DFT results

Crystal & Symmetry & System & measured & Method & Remark & Static dielectric constant κ \\
\hline
perovskite KZnF3 & Pm-3m & - & static permittivity = 8.85 & DFT (PBEsol) & - & 9.6 \\
ordered AlP0.5As0.5 & P-4m2, #115 & [001], [110] shear strain component = +4.5% & - & DFT (PBE) & - & 11.1 \\
SnCO4 & I-4, #82 & ε_biax = +1.2% in the (001) plane & - & DFT (PBE) & - & 7.7 \\
rubidium yttrium copper sulfide RbY2CuS4 & Cmcm, #63 & - & - & DFT (PBEsol) & doubtful & 14.5 \\
ordered In0.5Ga0.25Al0.25P & Cm, #8 & ε_biax = -2% in the (001) plane & - & DFT (r2SCAN) & - & 11.4 \\
potassium lithium selenide KLiSe & P4/nmm, #129 & uniaxial strain ∥ [100]: +0.8% & - & r²SCAN+D3(BJ) & - & 7.5 \\
anatase (titanium dioxide) & - & ε_biax = -2% in the (001) plane & unstrained TiO2 (anatase, I41/amd): static permittivity = 31 (average over directions) & PBEsol+D3(BJ) & - & 35.8 \\
ordered Mg0.5Zn0.5O & P3m1, #156 & uniaxial strain ∥ [0001]: -1.5% & - & DFT (PBEsol) & - & 7.6 \\
alpha-KHF2 & I4/mcm & -1.5% uniaxial strain along [110] & - & DFT (PBEsol) & - & 5.9 \\
NaO (sodium peroxide) & Immm, #71 & -3.6% biaxial strain in (010), no Poisson relaxation & - & DFT (PBE) & - & 4.6 \\
SnO2 & P63mc & +4.5% biaxial strain in the (0001) plane, other dimensions held & unstrained SnO2 (cassiterite, P42/mnm): static permittivity = 14 (natural mineral, dielectric-liquid separation method) & PBE+D3(BJ) & doubtful & 11.0 \\
rutile hafnia & - & uniaxial strain ∥ [100]: -1% & unstrained HfO2 (phase not stated): static permittivity = 25 (298 K) & DFT (PBEsol) & - & 26.0 \\
orthorhombic calcium chloride & Pnnm, #58 & - & static permittivity = 10.5 (deformed rutile) & DFT (PBEsol) & - & 7.2 \\
Zr3SnO8 & Immm & - & - & DFT (r2SCAN) & - & 28.1 \\
zinc indium aluminum oxide Zn2InAlO5 & P6_3/mmc, #194 & ε_biax = +1% in the (0001) plane & - & DFT (r2SCAN) & - & 9.7 \\
RuSe2 (ruthenium diselenide) & Pnnm, #58 & uniaxial strain ∥ [010]: -2.4% & - & DFT (PBEsol) & doubtful & 25.5 \\
2H-zinc sulphide & - & ε_biax = -0.75% in the (10-10) plane & unstrained ZnS (phase not stated): static permittivity = 8.3 (300 K) & DFT (PBEsol) & - & 8.8 \\
tetragonal PTO & - & ε_biax = +2% in the (001) plane & unstrained PbTiO3 (tetragonal perovskite, P4mm): static permittivity = 200 (298 K) & DFT (r2SCAN) & - & 74.3 \\
HfSnO4 & R-3m & at 5 GPa & - & DFT (PBEsol) & - & 23.4 \\
titanium tin oxide TiSn3O8 & Immm, #71 & - & - & DFT (PBE) & - & 23.5 \\
CdCl2-type cadmium bromide & R-3m, #166 & - & static permittivity = 8.6 (C19) & PBE+D3(BJ) & - & 8.1 \\
MgTe & F-43m & - & MgTe (β, wurtzite, P63mc): static permittivity = 6.1 & DFT (PBEsol) & - & 7.9 \\
SiC (silicon carbide) & P3m1, #156 & - & SiC (phase not stated): static permittivity = 9.7 (298 K) & DFT (PBEsol) & - & 10.5 \\